Calculated properties

With r2SCAN+rVV10, we obtain for orthorhombic Ba1 S3 Sn1 (space group Cmcm) a conduction-band effective mass of 0.22 m_0.
With r2SCAN+U, we obtain for monoclinic Co11 Cu1 O16 (space group P2/m) a conduction-band effective mass of 5.90 m_0.
Calculations on EuTa2O6 (space group Pnma) with r²SCAN yield a conduction-band effective mass of 2.10 m_0.
Calculations on Pd2PoO4 (space group I41/a) with r²SCAN yield a conduction-band effective mass of 1.80 m_0.
Calculations on Cs2Ce2NpS6 (space group C2/m) with r2SCAN+rVV10 yield a conduction-band effective mass of 21.00 m_0.
Calculations on orthorhombic Ag1 Ba1 Se3 Y1 (space group Cmcm) with r2SCAN+rVV10 yield a conduction-band effective mass of 0.68 m_0.
Calculations on MgZn2S3 (space group Cmc21) with r²SCAN yield a conduction-band effective mass of 0.24 m_0.
Calculations on CsMnFe2Br8 (space group Cm) with r2SCAN+U+rVV10 yield a conduction-band effective mass of 7.00 m_0.
With r2SCAN+rVV10, we obtain for monoclinic C₇H₆BNO₂ (space group P2₁/c) a conduction-band effective mass of 4.60 m_0.
Calculations on monoclinic As1 Ba6 Cl3 P2 (space group C2/m) with r2SCAN+rVV10 yield a conduction-band effective mass of 0.47 m_0.
With r²SCAN, we obtain for cubic Bi5 Gd3 O12 (space group I-43m) a conduction-band effective mass of 2.40 m_0.
Calculations on SrCrSn(PO4)3 (space group R-3) with r2SCAN+U yield a conduction-band effective mass of 2.40 m_0.
With r2SCAN+rVV10, we obtain for monoclinic In₂(C₂O₄)₃·6H₂O (space group P2₁/c) a conduction-band effective mass of 7.10 m_0.
With r2SCAN+rVV10, we obtain for LiCrGeTe3 (space group P21/m) a conduction-band effective mass of 0.95 m_0.
With r2SCAN+U, we obtain for triclinic O8 Sc2 V3 (space group P-1) a conduction-band effective mass of 19.00 m_0.
With r2SCAN+rVV10, we obtain for C12H11BrN2O (space group P-1) a conduction-band effective mass of 2.40 m_0.